Task: estimate the the mean of r2SCAN and BEEF-vdW result for an O adlayer on a monolayer Ag film on the Au(111) substrate.
Answer: O adatom adsorption energy (1/4 ML) -0.45 eV, incremental adsorption energy of O from 1/4 to 1/2 ML coverage 0.54 eV, differential O adsorption energy from 1/2 to 1 ML 1.53 eV, work-function change Δφ at 1/4 monolayer 1.14 eV, perpendicular O vibrational frequency at 1/4 ML 378 cm^-1 and ΔE for exchanging the top two layers in the presence of oxygen 0.026 eV/atom

Task: estimate the the mean of r2SCAN and BEEF-vdW result for O_ads on Cu(111) covered with one monolayer of Ni (strain = -1%).
Answer: O adatom adsorption energy (1/4 ML) -2.58 eV, work-function change Δφ at 1/4 monolayer 0.74 eV and ΔE for exchanging the top two layers in the presence of oxygen 0.34 eV/atom

Task: estimate the the mean of r2SCAN and BEEF-vdW result for O_ads on Ag(111) covered with one monolayer of Ru (strain = -2%).
Answer: O adatom adsorption energy (1/4 ML) -3.84 eV and ΔE for exchanging the top two layers in the presence of oxygen 1.3 eV/atom

Q: What does r2SCAN (VASP, free layers: 2, k points: 12, layers: 4, spin orbit: False) give for oxygen on a monolayer of Re on Pd(111) at -4.9% strain?
A: The O adatom adsorption energy (1/4 ML) is -3.28 eV and the perpendicular O vibrational frequency at 1/4 ML is 595 cm^-1.

Task: estimate the HSE06 (VASP, free layers: 2, k points: 12, layers: 4) result for O on Ir/Ir/Rh(111) (ε = -3.7%).
Answer: O adatom adsorption energy (1/4 ML) -1.53 eV and work-function change Δφ at 1/4 monolayer 0.65 eV

Q: What does the mean of r2SCAN and BEEF-vdW give for an O adlayer on a monolayer Al film on the Pd(111) substrate?
A: The O adatom adsorption energy (1/4 ML) is -4.55 eV, the perpendicular O vibrational frequency at 1/4 ML is 435 cm^-1 and the ΔE for exchanging the top two layers in the presence of oxygen is 1.3 eV/atom.

Q: What does RPA (VASP) give for oxygen on Pd(111) at +1.5% strain?
A: The O adatom adsorption energy (1/4 ML) is -1.36 eV and the incremental adsorption energy of O from 1/4 to 1/2 ML coverage is -0.82 eV.

Q: What does RPA (VASP, free layers: 2, k points: 16, layers: 4) give for oxygen on a monolayer of Ni on Cu on Co(0001) at +2% strain?
A: The O adatom adsorption energy (1/4 ML) is -2.68 eV.

Task: estimate the BEEF-vdW (VASP, free layers: 2, k points: 12, layers: 4, spin orbit: False) result for O/Re/Os/Re(0001) at -1% strain.
Answer: O adatom adsorption energy (1/4 ML) -3.41 eV and perpendicular O vibrational frequency at 1/4 ML 532 cm^-1

Task: estimate the the mean of r2SCAN and BEEF-vdW result for oxygen on a monolayer of Fe on Co on Fe(110).
Answer: O adatom adsorption energy (1/4 ML) -3.31 eV, work-function change Δφ at 1/4 monolayer 0.41 eV and ΔE for exchanging the top two layers in the presence of oxygen 0.24 eV/atom

Q: What does BEEF-vdW (VASP, free layers: 2, k points: 12, layers: 4) give for O* on the Ru monolayer of Ru/Pt/Pd(111) with +0.8% applied strain?
A: The O adatom adsorption energy (1/4 ML) is -3.02 eV.

Q: What does r2SCAN (our DFT code, four layers) give for atomic oxygen on a -2% strained Sc(0001) surface?
A: The O adatom adsorption energy (1/4 ML) is -6.73 eV.

Q: What does the mean of r2SCAN and BEEF-vdW give for O* on the Tc monolayer of Tc/Ir/Re(0001) with +6% applied strain?
A: The O adatom adsorption energy (1/4 ML) is -4.10 eV, the incremental adsorption energy of O from 1/4 to 1/2 ML coverage is -3.65 eV, the differential O adsorption energy from 1/2 to 1 ML is -3.19 eV, the work-function change Δφ at 1/4 monolayer is 0.11 eV, the perpendicular O vibrational frequency at 1/4 ML is 434 cm^-1 and the ΔE for exchanging the top two layers in the presence of oxygen is 0.60 eV/atom.

Q: What does BEEF-vdW (VASP, free layers: 2, k points: 12, layers: 4) give for oxygen on Ni(111) at +1.5% strain?
A: The O adatom adsorption energy (1/4 ML) is -2.24 eV and the work-function change Δφ at 1/4 monolayer is 0.87 eV.

Task: estimate the the mean of r2SCAN and BEEF-vdW result for atomic oxygen on a +2% strained Pt(111) surface.
Answer: O adatom adsorption energy (1/4 ML) -1.26 eV, incremental adsorption energy of O from 1/4 to 1/2 ML coverage -0.8 eV, differential O adsorption energy from 1/2 to 1 ML 0.25 eV, work-function change Δφ at 1/4 monolayer 0.16 eV, perpendicular O vibrational frequency at 1/4 ML 434 cm^-1 and ΔE for exchanging the top two layers in the presence of oxygen 0.00 eV/atom

Q: What does the mean of r2SCAN and BEEF-vdW give for O* on the Rh monolayer of Rh/Re/Ru(0001) with +3% applied strain?
A: The O adatom adsorption energy (1/4 ML) is -1.63 eV, the work-function change Δφ at 1/4 monolayer is 0.82 eV and the ΔE for exchanging the top two layers in the presence of oxygen is -0.17 eV/atom.

Q: What does r2SCAN (our DFT code, free layers: 2, k points: 12, layers: 6) give for O_ads on Rh(111) covered with one monolayer of Co (strain = -4%)?
A: The O adatom adsorption energy (1/4 ML) is -2.88 eV.

Q: What does the mean of r2SCAN and BEEF-vdW give for an O adlayer on a monolayer Al film on the Ir(111) substrate?
A: The O adatom adsorption energy (1/4 ML) is -4.90 eV, the work-function change Δφ at 1/4 monolayer is 0.23 eV and the ΔE for exchanging the top two layers in the presence of oxygen is 1.3 eV/atom.

Q: What does the mean of r2SCAN and BEEF-vdW give for oxygen on a monolayer of Fe on Ni(111)?
A: The O adatom adsorption energy (1/4 ML) is -3.15 eV, the incremental adsorption energy of O from 1/4 to 1/2 ML coverage is -2.03 eV, the differential O adsorption energy from 1/2 to 1 ML is -1.20 eV, the work-function change Δφ at 1/4 monolayer is 0.54 eV, the perpendicular O vibrational frequency at 1/4 ML is 532 cm^-1 and the ΔE for exchanging the top two layers in the presence of oxygen is 0.25 eV/atom.

Q: What does r2SCAN (VASP, free layers: 2, layers: 4) give for atomic oxygen on a -2% strained Ag(111) surface?
A: The O adatom adsorption energy (1/4 ML) is -0.53 eV and the work-function change Δφ at 1/4 monolayer is 1.26 eV.

Q: What does the mean of r2SCAN and BEEF-vdW give for oxygen on a monolayer of Al on Nb(110) at -3% strain?
A: The O adatom adsorption energy (1/4 ML) is -4.15 eV, the perpendicular O vibrational frequency at 1/4 ML is 380 cm^-1 and the ΔE for exchanging the top two layers in the presence of oxygen is 0.28 eV/atom.

Q: What does the mean of r2SCAN and BEEF-vdW give for O* on the Ti monolayer of Ti/Ir/Pd(111) with +1.4% applied strain?
A: The O adatom adsorption energy (1/4 ML) is -6.67 eV and the ΔE for exchanging the top two layers in the presence of oxygen is 1.2 eV/atom.

Task: estimate the HSE06 (our DFT code, cutoff ev: 520, free layers: 3, k points: 16, layers: 7, vacuum ang: 18) result for an O adlayer on a monolayer Pd film atop Rh on the Ir(111) substrate.
Answer: O adatom adsorption energy (1/4 ML) -0.78 eV and work-function change Δφ at 1/4 monolayer 0.96 eV

Q: What does the mean of r2SCAN and BEEF-vdW give for oxygen on Re(0001) at -3% strain?
A: The O adatom adsorption energy (1/4 ML) is -3.32 eV, the incremental adsorption energy of O from 1/4 to 1/2 ML coverage is -3.21 eV, the differential O adsorption energy from 1/2 to 1 ML is -2.83 eV, the work-function change Δφ at 1/4 monolayer is 0.10 eV, the perpendicular O vibrational frequency at 1/4 ML is 563 cm^-1 and the ΔE for exchanging the top two layers in the presence of oxygen is 0.00 eV/atom.

Task: estimate the the mean of r2SCAN and BEEF-vdW result for oxygen on a monolayer of Tc on Ru on Rh(111).
Answer: O adatom adsorption energy (1/4 ML) -3.72 eV, incremental adsorption energy of O from 1/4 to 1/2 ML coverage -3.36 eV and ΔE for exchanging the top two layers in the presence of oxygen 0.22 eV/atom

Task: estimate the the mean of r2SCAN and BEEF-vdW result for an O adlayer on a monolayer Re film on the Pt(111) substrate.
Answer: O adatom adsorption energy (1/4 ML) -3.56 eV, incremental adsorption energy of O from 1/4 to 1/2 ML coverage -3.36 eV and ΔE for exchanging the top two layers in the presence of oxygen 0.56 eV/atom

Task: estimate the the mean of r2SCAN and BEEF-vdW result for an O adlayer on a monolayer Rh film on the Au(111) substrate.
Answer: O adatom adsorption energy (1/4 ML) -2.95 eV, incremental adsorption energy of O from 1/4 to 1/2 ML coverage -2.30 eV, differential O adsorption energy from 1/2 to 1 ML -1.99 eV, work-function change Δφ at 1/4 monolayer 0.07 eV, perpendicular O vibrational frequency at 1/4 ML 299 cm^-1 and ΔE for exchanging the top two layers in the presence of oxygen 0.81 eV/atom

Q: What does the mean of r2SCAN and BEEF-vdW give for oxygen on Ta(110) at +2% strain?
A: The O adatom adsorption energy (1/4 ML) is -5.13 eV, the work-function change Δφ at 1/4 monolayer is -0.38 eV and the ΔE for exchanging the top two layers in the presence of oxygen is 0.00 eV/atom.

Q: What does the mean of r2SCAN and BEEF-vdW give for O/Co/Ni/Co(0001) at +3% strain?
A: The O adatom adsorption energy (1/4 ML) is -2.86 eV, the work-function change Δφ at 1/4 monolayer is 0.48 eV and the ΔE for exchanging the top two layers in the presence of oxygen is 0.10 eV/atom.

Q: What does r2SCAN (VASP) give for oxygen on a monolayer of Pd on Pd on Pt(111)?
A: The O adatom adsorption energy (1/4 ML) is -1.44 eV.

Q: What does the mean of r2SCAN and BEEF-vdW give for oxygen on a monolayer of Zn on Ru(0001)?
A: The O adatom adsorption energy (1/4 ML) is -1.83 eV, the perpendicular O vibrational frequency at 1/4 ML is 417 cm^-1 and the ΔE for exchanging the top two layers in the presence of oxygen is 0.40 eV/atom.

Q: What does r2SCAN (VASP, free layers: 2, k points: 12, layers: 4) give for atomic oxygen on a +2% strained Ru(0001) surface?
A: The O adatom adsorption energy (1/4 ML) is -3.18 eV and the incremental adsorption energy of O from 1/4 to 1/2 ML coverage is -2.45 eV.